{"compound": "Na2CdSiO4", "space_group": "I-4", "method": "r²SCAN", "distance to the next valence band [eV]": 0.01}
{"compound": "Ag3Au3In", "space_group": "P63/m", "method": "r²SCAN", "states at Fermi level with spin-orbit coupling [per eV per atom]": 0.26}